First-principles data

At the r2SCAN+rVV10 level, SnLi (Fd3̄m) shows a spin polarisation of the current, negative for the minority spin of 0.00 %, a root-mean-square Fermi velocity of 7.88 10⁵ m/s, a lowest plasma frequency of any direction of 4.90 eV, a resistivity times mean free path of 17.3 10⁻¹⁶ Ω m², a resistivity times mean free path, along the best axis of 17.3 10⁻¹⁶ Ω m² and a resistivity times mean free path, along the worst axis of 17.3 10⁻¹⁶ Ω m².

According to Meep, on r2SCAN+rVV10 with the gap of HSE06, AlIn₂As₃ (Imm2) has a wire-grid extinction ratio at 193 nm of 19.8 dB and a wire-grid transmittance at 193 nm of 35 %.

According to AMSET (r2SCAN's bands fitted to HSE06's, with spin-orbit coupling), Sc₂SeS₂ (C2/m) (temperature: 300, bands: hse06, carriers: holes, doping: 19) has a mobility of holes at 300 K by AMSET of 99.5 cm²/(V s), a mobility of holes at 300 K by AMSET along the second-best axis of 77 cm²/(V s), a share of polar phonons in the pure crystal's scattering of holes at 300 K of 99 %, a rate at which polar phonons scatter holes in the pure crystal at 300 K of 42.5 per ps, a mobility with 10¹⁹ holes per cm³ at 300 K by AMSET of 104 cm²/(V s) and a conductivity with 10¹⁹ holes per cm³ at 300 K by AMSET of 166 S/cm.

At the r2SCAN meta-GGA level, the (101̄0) NbBaS₃ surface (P6₃/mmc) shows a surface energy of 0.28 J/m².

At the r2SCAN meta-GGA level, Al₄SrLi₈ (I4/mmm) shows a bulk modulus of 30 GPa.

According to r2SCAN, from the optical spectrum, GaAuZr (P6̄m2) has a plasma energy of the free electrons of 2.28 eV.

According to HSE06 hybrid DFT, Sn₂SrP₂ (R3̄m) has a volume of 26.1 Å³ per atom.

According to r2SCAN meta-GGA, the (101̄0) In₂BaO₄ surface (P6₃) (remark: perhaps lowered by a distortion) has a surface energy of 0.87 J/m².

According to r2SCAN meta-GGA, the (001) SnZrDy surface (P4/nmm) has a surface energy of 0.74 J/m².

At the Meep, on r2SCAN with the gap of HSE06 level, Ca2PtIrO6 (C2/m) (gap: HSE06) shows a mask's difference in best focus between two pitches of 12.3 nm and a contrast of the mask's dense lines of 100 %.

At the r2SCAN meta-GGA level, Ni₂LaAsN (Cmcm) shows a density of 7.87 g/cm³, an energy above competing phases of -15 meV/atom, a cohesive energy of 5.01 eV/atom and a states at Fermi level of 0.70 per eV per atom.

At the r2SCAN+rVV10 level, Sc₅GeTe₅ (C2/m) shows a net magnetic moment of 0.00 μB per atom.